Calculated properties

slab of Si(110) whose top-layer atoms are each capped with one H, etch step (*Si)(*SiH)Si(OH)2 + HF(g) → (*SiH)SiF(OH)2 + *SiH (HF breaking the Si-Si back bond; once the site has reacted with 1 H2O), simulation cell of 1.25 nm²
functional: HSE06-D3(BJ)//r²SCAN+rVV10
remark: its k-points omit Γ, so the gap may be too wide
computed band gap of the thin slab before the reaction step, including surface states: 2.48 eV
E<sub>HOMO</sub> (slab, before reaction, vs. vacuum): -5.43 eV
energy of the lowest unoccupied state of the initial slab, referenced to vacuum: -2.95 eV
computed transition-state bandgap of the thin slab with surface states: 2.33 eV
computed bandgap of the thin slab with surface states in the adsorbed-product configuration: 2.55 eV

a-SiO<sub>2</sub> (4.1 F/nm²), etch step (*O)SiF3 + CH3F(g) → *OCH3 + SiF4(g) (CH3F breaking the last Si-O back bond; once the site has reacted with 2 HF), initial coordination shell of the reacting Si: 3 F at 1.56, 1.57 and 1.57 Å plus 1 O at 1.60 Å, scissile bond 1.60 Å, supercell area 1.45 nm²
functional: HSE06-D3(BJ)//r²SCAN+rVV10
remark: one edge is a state of the slab's back; one patch of a glass that a learned potential made; one site of one small amorphous model; the surface is metastable, as it has a lower form
computed band gap of the thin slab before the reaction step, including surface states: 7.71 eV
E<sub>HOMO</sub> (slab, before reaction, vs. vacuum): -9.67 eV
energy of the lowest unoccupied state of the initial slab, referenced to vacuum: -1.96 eV
computed transition-state bandgap of the thin slab with surface states: 4.13 eV
computed band gap E<sub>g</sub> of the thin slab after reaction (surface states included, any gas-phase product removed): 7.01 eV
top of the slab's occupied states relative to vacuum at the end of the step, with any evolved gas removed: -8.93 eV